## LiAg3 in Pm-3m, #221
PBEsol results
V/N: 16.0 A^3/atom

## VW2Ge3Si3 in Cm, #8, Al_Si center (next to 2 Ge, 3 Si, 2 V and 3 W), site fraction 1/9
r2SCAN+SOC results
remark: doubtful: it includes the strain energy of another functional's geometry
energy of substitution: 0.08 eV